First-principles data

TaWB (Cmcm), (131) surface; r2SCAN; surface energy per unit area: 3.18 J m⁻²